{"compound": "Li2HgAl2S5(011)", "space_group": "C2, no. 5", "method": "r2SCAN", "surface energy [J/m2]": 0.53}
{"compound": "MgZr3N(100)", "space_group": "Pm-3m, no. 221", "method": "r2SCAN", "surface energy [J/m2]": 1.63}
{"compound": "NiRuSbTe3(010)", "space_group": "P21, no. 4", "method": "r2SCAN", "surface energy [J/m2]": 0.58}
{"compound": "YPt2B(11-20)", "space_group": "P6222, no. 180", "method": "r2SCAN", "surface energy [J/m2]": 1.71}
{"compound": "La4Rh3(100)", "space_group": "I-43d, no. 220", "method": "r2SCAN+rVV10", "remark": "perhaps lowered by a distortion", "surface energy [J/m2]": 1.07}
{"compound": "CuGe10MoTe8Se4(20-21)", "space_group": "P3m1, no. 156", "method": "r2SCAN+rVV10", "surface energy [J/m2]": 0.46}
{"compound": "Sc2TaS6", "space_group": "P-31m", "system": "(0001) surface", "method": "r2SCAN+D4", "surface energy [J/m2]": 0.17}
{"compound": "IrCu2Zn(10-11)", "space_group": "R3m, no. 160", "method": "r2SCAN", "surface energy [J/m2]": 1.65}
{"compound": "NaSn6Ge24TcTe32(110)", "space_group": "Cm, no. 8", "method": "r2SCAN+rVV10", "surface energy [J/m2]": 0.35}
{"compound": "RhIrGe2(001)", "space_group": "Pmn21, no. 31", "method": "r2SCAN", "surface energy [J/m2]": 1.64}
{"compound": "Au2Ti6N5(0001)", "space_group": "R-3m, no. 166", "method": "r2SCAN", "surface energy [J/m2]": 0.98}
{"compound": "BiCu2SbS4(103)", "space_group": "Pmn21, no. 31", "method": "r2SCAN+rVV10", "surface energy [J/m2]": 0.49}